First-principles data

* L12 Pt3Ni in Pm-3m, (111) surface, 9.0 Å film: MEAM (force field) (remark: not the ground state) surface energy per unit area 1.68 J m-2
* GeBi2Te4 in R3m: HSE theoretical Eg (direct) 0.498 eV; vs lab value: GeBi2Te4 (R-3m): band gap 0.18 eV